[transition-state theory on CCSD(T)//PBE0-D3(BJ)] gas-phase reaction CoHBr → Co + HBr (remark: not checked against measurements; the program warned about an electronic state): base-10 logarithm of the high-pressure limiting rate constant (in s⁻¹) at 200 °C = -12.3, base-10 logarithm of the high-pressure limiting rate constant (in s⁻¹) at 300 °C = -7.8, base-10 logarithm of the high-pressure limiting rate constant (in s⁻¹) at 400 °C = -4.7
[transition-state theory on PBE0-D3(BJ)] gas-phase reaction Ti(vinyl)(OMe)3 → TiH(OMe)3 + C2H2 (remark: not checked against measurements): base-10 logarithm of the high-pressure limiting rate constant (in s⁻¹) at 200 °C = -10.8, base-10 logarithm of the high-pressure limiting rate constant (in s⁻¹) at 300 °C = -6.5, base-10 logarithm of the high-pressure limiting rate constant (in s⁻¹) at 400 °C = -3.4
[transition-state theory on CCSD(T)//PBE0-D3(BJ)] the gas-phase reaction TiCl3(NHEt) → TiHCl3 + HN=CHMe (remark: not checked against measurements; the saddle lies below the separated products): base-10 logarithm of the high-pressure limiting rate constant (in s⁻¹) at 200 °C = -8.2, base-10 logarithm of the high-pressure limiting rate constant (in s⁻¹) at 300 °C = -4.5, base-10 logarithm of the high-pressure limiting rate constant (in s⁻¹) at 400 °C = -1.9
[transition-state theory on PBE0-D3(BJ)//ωB97M-V] gas-phase reaction Zr(OMe)3(OiPr) → ZrH(OMe)3 + Me2CO (remark: not checked against measurements; the saddle lies below the separated products): base-10 logarithm of the high-pressure limiting rate constant (in s⁻¹) at 200 °C = -8.0, base-10 logarithm of the high-pressure limiting rate constant (in s⁻¹) at 300 °C = -4.3, base-10 logarithm of the high-pressure limiting rate constant (in s⁻¹) at 400 °C = -1.6
[transition-state theory on ωB97M(2)//PBE0-D3(BJ)] gas-phase reaction Ga(NEt2)3 → Ga(NHEt)(NEt2)2 + C2H4 (remark: not checked against measurements): base-10 logarithm of the high-pressure limiting rate constant (in s⁻¹) at 200 °C = -16.8, base-10 logarithm of the high-pressure limiting rate constant (in s⁻¹) at 300 °C = -11.5, base-10 logarithm of the high-pressure limiting rate constant (in s⁻¹) at 400 °C = -7.8
[transition-state theory on ωB97M-V//PBE0-D3(BJ)] gas-phase reaction TiCp(OiPr)3 → TiCp(OH)(OiPr)2 + propene (remark: not checked against measurements): base-10 logarithm of the high-pressure limiting rate constant (in s⁻¹) at 200 °C = -14.1, base-10 logarithm of the high-pressure limiting rate constant (in s⁻¹) at 300 °C = -9.3, base-10 logarithm of the high-pressure limiting rate constant (in s⁻¹) at 400 °C = -5.9
[transition-state theory on CCSD(T)//PBE0-D3(BJ)] the gas-phase reaction AsH2(CF3) → AsH + CHF3 (remark: not checked against measurements; the products need a change of spin): base-10 logarithm of the high-pressure limiting rate constant (in s⁻¹) at 200 °C = -14.3, base-10 logarithm of the high-pressure limiting rate constant (in s⁻¹) at 300 °C = -9.5, base-10 logarithm of the high-pressure limiting rate constant (in s⁻¹) at 400 °C = -6.0
[transition-state theory on ωB97M(2)//PBE0-D3(BJ)] gas-phase reaction GeCl3(OiPr) → GeCl3(OH) + propene (remark: not checked against measurements): base-10 logarithm of the high-pressure limiting rate constant (in s⁻¹) at 200 °C = -11.4, base-10 logarithm of the high-pressure limiting rate constant (in s⁻¹) at 300 °C = -7.0, base-10 logarithm of the high-pressure limiting rate constant (in s⁻¹) at 400 °C = -3.9
[transition-state theory on ωB97M(2)//ωB97M-V] gas-phase reaction Ag(OEt) → Ag(OH) + C2H4 (remark: not checked against measurements; the program warned about an electronic state): base-10 logarithm of the high-pressure limiting rate constant (in s⁻¹) at 200 °C = -10.4, base-10 logarithm of the high-pressure limiting rate constant (in s⁻¹) at 300 °C = -6.2, base-10 logarithm of the high-pressure limiting rate constant (in s⁻¹) at 400 °C = -3.3
[transition-state theory on ωB97M(2)//PBE0-D3(BJ)] gas-phase reaction SiH3(OiPr) → SiH4 + Me2CO (remark: not checked against measurements): base-10 logarithm of the high-pressure limiting rate constant (in s⁻¹) at 200 °C = -19.1, base-10 logarithm of the high-pressure limiting rate constant (in s⁻¹) at 300 °C = -13.5, base-10 logarithm of the high-pressure limiting rate constant (in s⁻¹) at 400 °C = -9.6
[transition-state theory on PBE0-D3(BJ)] gas-phase reaction SeHEt → SeH2 + C2H4 (remark: not checked against measurements): base-10 logarithm of the high-pressure limiting rate constant (in s⁻¹) at 200 °C = -14.7, base-10 logarithm of the high-pressure limiting rate constant (in s⁻¹) at 300 °C = -9.8, base-10 logarithm of the high-pressure limiting rate constant (in s⁻¹) at 400 °C = -6.4
[transition-state theory on r2SCAN-D4//PBE0-D3(BJ)] gas-phase reaction AlH2F → AlH + HF (remark: not checked against measurements; the saddle lies below the separated products): base-10 logarithm of the high-pressure limiting rate constant (in s⁻¹) at 200 °C = -21.7, base-10 logarithm of the high-pressure limiting rate constant (in s⁻¹) at 300 °C = -15.5, base-10 logarithm of the high-pressure limiting rate constant (in s⁻¹) at 400 °C = -11.1
[transition-state theory on ωB97M-V//PBE0-D3(BJ)] gas-phase reaction BiH2(NH2) → BiH + NH3 (remark: not checked against measurements; the products need a change of spin): base-10 logarithm of the high-pressure limiting rate constant (in s⁻¹) at 200 °C = -4.3, base-10 logarithm of the high-pressure limiting rate constant (in s⁻¹) at 300 °C = -1.2, base-10 logarithm of the high-pressure limiting rate constant (in s⁻¹) at 400 °C = 1.0
[transition-state theory on PBE0-D3(BJ)] gas-phase reaction PH2(NEt2) → PH3 + EtN=CHMe (remark: not checked against measurements): base-10 logarithm of the high-pressure limiting rate constant (in s⁻¹) at 200 °C = -20.3, base-10 logarithm of the high-pressure limiting rate constant (in s⁻¹) at 300 °C = -14.3, base-10 logarithm of the high-pressure limiting rate constant (in s⁻¹) at 400 °C = -10.2
[transition-state theory on PBE0-D3(BJ)] gas-phase reaction AlCl2(NEtMe) → AlCl2(NHMe) + C2H4 (remark: not checked against measurements): base-10 logarithm of the high-pressure limiting rate constant (in s⁻¹) at 200 °C = -20.2, base-10 logarithm of the high-pressure limiting rate constant (in s⁻¹) at 300 °C = -14.4, base-10 logarithm of the high-pressure limiting rate constant (in s⁻¹) at 400 °C = -10.2
[transition-state theory on ωB97M-V//PBE0-D3(BJ)] gas-phase reaction Ba(OtBu)2 → Ba(OH)(OtBu) + Me2C=CH2 (remark: not checked against measurements): base-10 logarithm of the high-pressure limiting rate constant (in s⁻¹) at 200 °C = -15.3, base-10 logarithm of the high-pressure limiting rate constant (in s⁻¹) at 300 °C = -10.3, base-10 logarithm of the high-pressure limiting rate constant (in s⁻¹) at 400 °C = -6.8
[transition-state theory on ωB97M-V//PBE0-D3(BJ)] the gas-phase reaction AlH2(OtBu) → AlH2(OH) + Me2C=CH2 (remark: not checked against measurements): base-10 logarithm of the high-pressure limiting rate constant (in s⁻¹) at 200 °C = -13.8, base-10 logarithm of the high-pressure limiting rate constant (in s⁻¹) at 300 °C = -9.0, base-10 logarithm of the high-pressure limiting rate constant (in s⁻¹) at 400 °C = -5.5
[transition-state theory on PBE0-D3(BJ)//ωB97M-V] gas-phase reaction HfCl3(OiPr) → HfHCl3 + Me2CO (remark: not checked against measurements; the saddle lies below the separated products): base-10 logarithm of the high-pressure limiting rate constant (in s⁻¹) at 200 °C = -10.0, base-10 logarithm of the high-pressure limiting rate constant (in s⁻¹) at 300 °C = -5.0, base-10 logarithm of the high-pressure limiting rate constant (in s⁻¹) at 400 °C = -2.3
[transition-state theory on ωB97M-V//PBE0-D3(BJ)] gas-phase reaction GaMe2(NHiPr) → GaHMe2 + HN=CMe2 (remark: not checked against measurements): base-10 logarithm of the high-pressure limiting rate constant (in s⁻¹) at 200 °C = -2.8, base-10 logarithm of the high-pressure limiting rate constant (in s⁻¹) at 300 °C = 0.1, base-10 logarithm of the high-pressure limiting rate constant (in s⁻¹) at 400 °C = 2.1
[transition-state theory on CCSD(T)//PBE0-D3(BJ)] gas-phase reaction BH2Br → BH + HBr (remark: not checked against measurements; the saddle lies below the separated products): base-10 logarithm of the high-pressure limiting rate constant (in s⁻¹) at 200 °C = -30.6, base-10 logarithm of the high-pressure limiting rate constant (in s⁻¹) at 300 °C = -22.6, base-10 logarithm of the high-pressure limiting rate constant (in s⁻¹) at 400 °C = -17.0
[transition-state theory on CCSD(T)//PBE0-D3(BJ)] gas-phase reaction GaH2(tBu) → GaH3 + Me2C=CH2 (remark: not checked against measurements): base-10 logarithm of the high-pressure limiting rate constant (in s⁻¹) at 200 °C = -3.2, base-10 logarithm of the high-pressure limiting rate constant (in s⁻¹) at 300 °C = -0.5, base-10 logarithm of the high-pressure limiting rate constant (in s⁻¹) at 400 °C = 1.4
[transition-state theory on r2SCAN-D4//PBE0-D3(BJ)] gas-phase reaction HfCl3(NHEt) → HfCl3(NH2) + C2H4 (remark: not checked against measurements): base-10 logarithm of the high-pressure limiting rate constant (in s⁻¹) at 200 °C = -18.4, base-10 logarithm of the high-pressure limiting rate constant (in s⁻¹) at 300 °C = -12.8, base-10 logarithm of the high-pressure limiting rate constant (in s⁻¹) at 400 °C = -8.8
[transition-state theory on PBE0-D3(BJ)] gas-phase reaction Hf(iPr)4 → HfH(iPr)3 + propene (remark: not checked against measurements; the saddle lies below the separated products): base-10 logarithm of the high-pressure limiting rate constant (in s⁻¹) at 200 °C = -0.7, base-10 logarithm of the high-pressure limiting rate constant (in s⁻¹) at 300 °C = 1.6, base-10 logarithm of the high-pressure limiting rate constant (in s⁻¹) at 400 °C = 3.3
[transition-state theory on CCSD(T)//PBE0-D3(BJ)] gas-phase reaction Pb(OEt)2 → Pb(OH)(OEt) + C2H4 (remark: not checked against measurements): base-10 logarithm of the high-pressure limiting rate constant (in s⁻¹) at 200 °C = -14.6, base-10 logarithm of the high-pressure limiting rate constant (in s⁻¹) at 300 °C = -9.6, base-10 logarithm of the high-pressure limiting rate constant (in s⁻¹) at 400 °C = -6.1